Simulation summary

## SrAg2Hg (#63), (001) slab, 7.5 Å thick film
RPBE results
work function φ: 2.90 eV